DFT results

amorphous mixed oxide of indium, gallium and zinc in the atomic proportions 2:3:1, Zn atom (with a share of the trapped electrons; neighbours O at 1.89, 1.95 and 2.11 Å; nearest metal Ga at 2.45 Å; 1.95 Å from the defect) at an O vacancy (charge 0; the missing O was bonded to 1 In, 1 Ga and 2 Zn; nearest metals Ga at 1.3 Å, Zn at 1.8 Å, Zn at 1.9 Å, In at 2.4 Å and In at 3.3 Å) by HSE06 on r2SCAN geometries (remark: such values missed their lab check; a learned potential made the glass) -> C_Q (e²qQ/h) of ⁶⁷Zn 26.9 MHz, quadrupolar asymmetry parameter ηQ 0.50
amorphous mixed oxide of indium, gallium and zinc in the atomic proportions 1:2:1, Zn atom (bonded to 5 O; 3.99 Å from the defect) at interstitial H (charge +1; as a hydroxyl; nearest metals Ga at 2.5 Å, Ga at 2.5 Å, Zn at 2.9 Å, In at 3.0 Å and In at 4.0 Å) by LAK on r2SCAN geometries (remark: such values missed their lab check; a learned potential made the glass; includes a lasting rearrangement of the glass) -> C_Q (e²qQ/h) of ⁶⁷Zn 15.3 MHz
amorphous mixed oxide of indium, gallium and zinc in the atomic proportions 4:1:1, Zn atom (bonded to 4 O; 2.67 Å from the defect) at interstitial H (charge -1; as a hydroxyl; nearest metals In at 2.4 Å, Ga at 2.5 Å, In at 2.5 Å, In at 2.6 Å and Zn at 2.7 Å) by r2SCAN (remark: such values missed their lab check; a learned potential made the glass; it may ionize in a larger cell; metals trap two of the electrons, and in HSE06 such forms are almost never as stable as charge +1; includes a lasting rearrangement of the glass) -> C_Q (e²qQ/h) of ⁶⁷Zn 37.2 MHz, quadrupolar asymmetry parameter ηQ 0.68
amorphous GaZnO_x (Ga/Zn = 1/5), Zn atom (bonded to 4 O; 3.81 Å from the defect) at an O vacancy holding two H (charge 0; as two H on metals; the missing O was bonded to 4 Zn; nearest metals Zn at 2.0 Å, Zn at 2.1 Å, Zn at 2.4 Å, Zn at 2.8 Å and Zn at 2.9 Å) by LAK on r2SCAN geometries (remark: such values missed their lab check; a learned potential made the glass; includes a lasting rearrangement of the glass) -> C_Q (e²qQ/h) of ⁶⁷Zn 20.3 MHz
amorphous GaZnO_x (Ga/Zn = 1/2), Zn atom (bonded to 4 O; 3.54 Å from the defect) at an O vacancy (charge 0; the missing O was bonded to 1 Ga and 3 Zn; nearest metals Zn at 1.7 Å, Zn at 1.8 Å, Zn at 1.9 Å, Ga at 3.0 Å and Zn at 3.2 Å) by HSE06 on r2SCAN geometries (remark: such values missed their lab check; a learned potential made the glass; includes a lasting rearrangement of the glass) -> C_Q (e²qQ/h) of ⁶⁷Zn -43.5 MHz
amorphous GaZnO_x (Ga/Zn = 2/1), Zn atom (neighbours O at 1.87, 1.94 and 2.01 Å; H at 1.63 Å; nearest metal Ga at 3.00 Å; 1.63 Å from the defect) at interstitial H (charge -1; as H on metal; nearest metals Zn at 1.6 Å, Zn at 1.7 Å, Zn at 2.8 Å, Ga at 3.0 Å and Zn at 3.1 Å) by HSE06 on r2SCAN geometries (remark: such values missed their lab check; a learned potential made the glass; usually not the lowest form at this charge) -> C_Q (e²qQ/h) of ⁶⁷Zn -14.5 MHz, quadrupolar asymmetry parameter ηQ 0.80
amorphous mixed oxide of indium, gallium and zinc in the atomic proportions 1:1:4, Zn atom (bonded to 5 O; 3.47 Å from the defect) at interstitial H (charge -1; as a hydroxyl; nearest metals Zn at 2.5 Å, In at 2.6 Å, Zn at 2.9 Å, In at 2.9 Å and Zn at 3.4 Å) by r2SCAN (remark: such values missed their lab check; a learned potential made the glass; metals trap two of the electrons, and in HSE06 such forms are almost never as stable as charge +1; includes a lasting rearrangement of the glass) -> C_Q (e²qQ/h) of ⁶⁷Zn -17.5 MHz, quadrupolar asymmetry parameter ηQ 0.65
amorphous mixed oxide of indium, gallium and zinc in the atomic proportions 1:3:2, Zn atom (bonded to 4 O; 2.48 Å from the defect) at interstitial H (charge +1; as a hydroxyl; nearest metals Zn at 2.5 Å, Zn at 2.5 Å, In at 2.6 Å, In at 2.7 Å and In at 2.8 Å) by LAK on r2SCAN geometries (remark: such values missed their lab check; a learned potential made the glass) -> C_Q (e²qQ/h) of ⁶⁷Zn 21.0 MHz
amorphous InZnO_x (In/Zn = 2/1), Zn atom (bonded to 4 O; 3.70 Å from the defect) at interstitial H (charge -1; as H on metal; nearest metals Zn at 1.7 Å, In at 1.9 Å, In at 2.7 Å, In at 3.1 Å and In at 3.2 Å) by LAK on r2SCAN geometries (remark: such values missed their lab check; a learned potential made the glass; usually not the lowest form at this charge) -> C_Q (e²qQ/h) of ⁶⁷Zn -11.6 MHz
amorphous In-Zn oxide (In:Zn = 1:3), Zn atom (neighbours O at 2.01, 2.06, 2.10 and 2.25 Å; H at 1.63 Å; nearest metal Zn at 3.14 Å; 1.63 Å from the defect) at an O vacancy with one H 2.1 Å away (charge -1; as H on metal; the missing O was bonded to 2 In and 2 Zn; the metals nearest to the vacant site are Zn at 1.7 Å, In at 2.0 Å, Zn at 2.3 Å, In at 2.6 Å and Zn at 2.6 Å) by LAK on r2SCAN geometries (remark: such values missed their lab check; a learned potential made the glass; it may ionize in a larger cell; metals trap two of the electrons, and in HSE06 such forms are almost never as stable as charge +1) -> C_Q (e²qQ/h) of ⁶⁷Zn -25.1 MHz, quadrupolar asymmetry parameter ηQ 0.46
amorphous mixed oxide of indium, gallium and zinc in the atomic proportions 2:1:3, Zn atom (neighbours O at 1.93, 1.96, 2.00 and 2.01 Å; nearest metal Zn at 2.77 Å; 2.16 Å from the defect) at an O vacancy (charge +2; the missing O was bonded to 2 Ga and 2 Zn; nearest metals Ga at 2.1 Å, Zn at 2.2 Å, Zn at 2.4 Å, Ga at 2.4 Å and Zn at 3.2 Å) by r2SCAN (remark: such values missed their lab check; a learned potential made the glass) -> C_Q (e²qQ/h) of ⁶⁷Zn 23.6 MHz, quadrupolar asymmetry parameter ηQ 0.28
amorphous mixed oxide of indium, gallium and zinc in the atomic proportions 1:1:2, Zn atom (bonded to 5 O at 2.03 to 2.43 Å), defect-free, quenched sample 8 by r2SCAN with semicore states (remark: such values missed their lab check; a learned potential made the glass) -> C_Q (e²qQ/h) of ⁶⁷Zn 31.4 MHz
amorphous InZnO_x (In/Zn = 1/2), Zn atom (bonded to 3 O and 1 H; to 5 O without the defect; 1.73 Å from the defect) at an O vacancy holding one H (charge -1; as H on metal; the missing O was bonded to 4 Zn; nearest metals Zn at 1.7 Å, Zn at 1.7 Å, Zn at 1.9 Å, Zn at 2.3 Å and Zn at 3.2 Å) by LAK on r2SCAN geometries (remark: such values missed their lab check; a learned potential made the glass; it may ionize in a larger cell; metals trap two of the electrons, and in HSE06 such forms are almost never as stable as charge +1; the sign means little, as η is near 1) -> C_Q (e²qQ/h) of ⁶⁷Zn 16.4 MHz
amorphous mixed oxide of indium, gallium and zinc in the atomic proportions 3:2:1, Zn atom (with a share of the trapped electrons; neighbours O at 1.97, 1.99 and 2.21 Å; nearest metal Ga at 2.34 Å; 2.04 Å from the defect) at an O vacancy (charge 0; the missing O was bonded to 1 In, 1 Ga and 2 Zn; nearest metals Ga at 1.7 Å, Zn at 2.0 Å, In at 2.4 Å, Zn at 2.5 Å and Ga at 3.2 Å) by LAK on r2SCAN geometries (remark: such values missed their lab check; a learned potential made the glass) -> C_Q (e²qQ/h) of ⁶⁷Zn 27.9 MHz, quadrupolar asymmetry parameter ηQ 0.56
amorphous InZnO_x (In/Zn = 1/5), Zn atom (bonded to 3 O; to 4 O without the defect; 3.51 Å from the defect) at an O vacancy holding one H (charge -1; as H on metal; the missing O was bonded to 1 In and 3 Zn; nearest metals Zn at 1.9 Å, Zn at 2.0 Å, Zn at 2.1 Å, In at 2.6 Å and Zn at 3.1 Å) by LAK on r2SCAN geometries (remark: such values missed their lab check; a learned potential made the glass; metals trap two of the electrons, and in HSE06 such forms are almost never as stable as charge +1) -> C_Q (e²qQ/h) of ⁶⁷Zn 13.8 MHz
amorphous InZnO_x (In/Zn = 1/1), Zn atom (bonded to 4 O at 1.96 to 2.00 Å) (the lower in coupling of 2 such), defect-free, quenched sample 6 by r2SCAN with semicore states (remark: such values missed their lab check; a learned potential made the glass) -> C_Q (e²qQ/h) of ⁶⁷Zn 20.2 MHz
amorphous GaZnO_x (Ga/Zn = 1/1), Zn atom (bonded to 4 O at 1.96 to 2.07 Å), defect-free, quenched sample 4 by r2SCAN with semicore states (remark: such values missed their lab check; a learned potential made the glass) -> C_Q (e²qQ/h) of ⁶⁷Zn 22.1 MHz
amorphous mixed oxide of indium, gallium and zinc in the atomic proportions 5:1:6, Zn atom (bonded to 4 O at 1.89 to 2.04 Å), defect-free, quenched sample 7 by LAK on r2SCAN geometries (remark: such values missed their lab check; a learned potential made the glass) -> C_Q (e²qQ/h) of ⁶⁷Zn 21.0 MHz
amorphous InZnO_x (In/Zn = 5/1), Zn atom (bonded to 4 O at 1.93 to 2.11 Å), defect-free, quenched sample 5 by r2SCAN with semicore states (remark: such values missed their lab check; a learned potential made the glass) -> C_Q (e²qQ/h) of ⁶⁷Zn 13.8 MHz
amorphous mixed oxide of indium, gallium and zinc in the atomic proportions 1:3:6, Zn atom (bonded to 4 O; 3.66 Å from the defect) at an O vacancy (charge +2; the missing O was bonded to 1 Ga and 3 Zn; nearest metals Zn at 2.0 Å, Zn at 2.1 Å, Zn at 2.1 Å, Ga at 2.5 Å and Zn at 3.2 Å) by r2SCAN (remark: such values missed their lab check; a learned potential made the glass) -> C_Q (e²qQ/h) of ⁶⁷Zn 23.0 MHz, quadrupolar asymmetry parameter ηQ 0.08
amorphous-phase InGaZnO4, Zn atom (bonded to 5 O; 2.41 Å from the defect) at an O vacancy with one H 2.4 Å away (charge -1; as H on metal; the missing O was bonded to 3 In and 1 Ga; the metals nearest to the vacant site are Ga at 1.4 Å, In at 1.9 Å, In at 2.1 Å, In at 2.5 Å and Ga at 3.4 Å) by LAK on r2SCAN geometries (remark: such values missed their lab check; a learned potential made the glass; it may ionize in a larger cell; metals trap two of the electrons, and in HSE06 such forms are almost never as stable as charge +1; the sign means little, as η is near 1) -> C_Q (e²qQ/h) of ⁶⁷Zn 5.7 MHz
amorphous In-Ga-Zn oxide (In:Ga:Zn = 2:1:2), Zn atom (bonded to 4 O; 3.40 Å from the defect) at an O vacancy (charge 0; the missing O was bonded to 2 In and 1 Ga; nearest metals In at 1.5 Å, In at 2.0 Å, Ga at 2.1 Å, Ga at 3.2 Å and Zn at 3.4 Å) by HSE06 on r2SCAN geometries (remark: such values missed their lab check; a learned potential made the glass) -> C_Q (e²qQ/h) of ⁶⁷Zn 9.5 MHz
amorphous In-Ga-Zn oxide (In:Ga:Zn = 3:1:2), Zn atom (bonded to 5 O; 3.06 Å from the defect) at an O vacancy holding two H (charge 0; as two H on metals; the missing O was bonded to 2 In, 1 Ga and 1 Zn; nearest metals In at 2.0 Å, In at 2.2 Å, Ga at 2.3 Å, Zn at 2.8 Å and Ga at 3.3 Å) by r2SCAN (remark: such values missed their lab check; a learned potential made the glass; includes a lasting rearrangement of the glass) -> C_Q (e²qQ/h) of ⁶⁷Zn 12.6 MHz, quadrupolar asymmetry parameter ηQ 0.57